DFT results

HSE12 predicts that tantalum cobalt silicide (TaCoSi) (F-43m) has an optical transition energy (median) of 4.185 eV. r2SCAN predicts that barium gallium oxide (Ba2Ga2O5) (Ima2) (same cell size and shape as Ba2In2O5) has an optical transition energy (median) of 7.128 eV.